With LAK on r2SCAN geometries, we obtain for a Ga atom (bonded to 4 O; 2.88 Å from the defect) at interstitial H (charge -1; as a hydroxyl; nearest metals Ga at 2.3 Å, In at 2.3 Å, In at 2.6 Å, In at 2.9 Å and Ga at 2.9 Å) in amorphous indium gallium zinc oxide with an atomic ratio of In:Ga:Zn = 3:2:1 (remark: such values missed their lab check; a learned potential made the glass; it may ionize in a larger cell; metals trap two of the electrons, and in HSE06 such forms are almost never as stable as charge +1) a quadrupole coupling C_Q of ⁷¹Ga of 15.4 MHz.

With r2SCAN on HSE06 geometries, we obtain for a substitutional Al impurity at the Si site next to a substitutional Al impurity at the Si site in zircon (ZrSiO4) (charge -1, spin 1/2, about Cs symmetry, nucleus: Zr with 8 O at 2.11 to 2.34 Å, 2.34 Å from the atom with the most spin) (remark: this charge is never the stable one; the isotropic part is numerically unsure by about 3 MHz; the isotropic part lacks core polarization; in a test radical the isotropic part was over 25% off the all-electron value) an isotropic ⁹¹Zr hyperfine coupling a of 5.35 MHz.

With a mean-field microkinetic model on r2SCAN+rVV10//rev-vdW-DF2 (worse than guessing on published processes), we obtain for thermal ALD of Rh on Rh(100) with a Rh(MeCp)(chd) half-cycle then an O3 half-cycle (doses: 10 Pa for 2 s then 100 Pa for 10 s, with 5 s purges, chd: 1,3-cyclohexadiene) (remark: this model missed its lab check; the model has no sink for the precursor's carbon, so any that stays limits growth; saturation is unsure, as dense layers rebuild the surface; near this end, the cycles swing, perhaps falsely, and their mean is taken) a lowest temperature of the ALD window (scanned from 50 to 400 °C) of 225 °C.

With RPBE//rev-vdW-DF2, we obtain for EtCp adsorbed on Si-terminated NiSi2(111) precovered with 15.6 Si per nm² (simulation cell of 1.15 nm² in the surface plane) (remark: the same calculation in rev-vdW-DF2 missed its lab check on clean surfaces) a formation energy (against CH4(g) and H2(g)) of 7.68 eV.